Calculated properties

r2SCAN ΔSCF gives a pair made of substitutional C on the S site and substitutional Ti on the Mo site in 2H-molybdenum(IV) sulfide in P6$_{3}$/mmc, No. 194 (2H polytype, at the measured lattice, charge 0, atom: S with 1 C at 2.01 Å, 2 Mo at 2.42 Å and 1 Ti at 2.43 Å, 2.0 Å from the defect) (remark: such values missed their lab check, which had only other elements) an initial-state part of the S 2p shift (relative to the perfect crystal) of 0.57 eV.